titanium mononitride (No. 225), cleavage through a sheet of Ta on Ti sites in the (100) plane, 2.79 Ta/nm² (1 per 4 in-plane primitive cells), charge-neutral cell, cleaved between planes 2.12 Å apart, Ti and N in the outermost layer of both faces by DFT-r2SCAN → traction at a rigid opening displacement of 0.25 Å 29.8 GPa, traction at a rigid opening displacement of 0.38 Å 32.3 GPa, traction at a rigid opening displacement of 0.45 Å 31.9 GPa, traction at a rigid opening displacement of 0.65 Å 27.2 GPa, traction at a rigid opening displacement of 0.9 Å 19.1 GPa, traction at a rigid opening displacement of 1.4 Å 7.40 GPa
molybdenum (No. 229), cleavage through a sheet of interstitial C in the (100) plane, 2.52 C atoms/nm² (1 per 4 primitive surface cells), charge-neutral supercell, cleaved between atomic layers 1.58 Å apart by DFT-r2SCAN (remark: r2SCAN probably overstates the clean faces' magnetism) → traction at a rigid opening displacement of 2.2 Å 11.1 GPa
Au1 Sn1 (No. 194), cleavage on the (10-10) plane, NiAs type structure, separation across a 1.26 Å gap, Sn/Sn terminations by DFT-r2SCAN → traction at a rigid opening displacement of 1.4 Å 4.37 GPa, traction at a rigid opening displacement of 1.9 Å 2.59 GPa, traction at a rigid opening displacement of 2.6 Å 1.16 GPa, traction at a rigid opening displacement of 3.6 Å 0.42 GPa
disilicon dinitride oxide (No. 36), cleavage on the (100) plane, sinoite, lattice a > b > c, cut with one atomic plane's atoms distributed over both faces, O outermost on each by DFT-r2SCAN (remark: this cut was chosen for its relaxed work, and a flat one may break fewer bonds) → traction at a rigid opening displacement of 0.15 Å 38.1 GPa, traction at a rigid opening displacement of 0.3 Å 52.3 GPa, traction at a rigid opening displacement of 0.45 Å 54.8 GPa, traction at a rigid opening displacement of 0.6 Å 51.7 GPa, traction at a rigid opening displacement of 0.8 Å 44.3 GPa, traction at a rigid opening displacement of 1.05 Å 34.1 GPa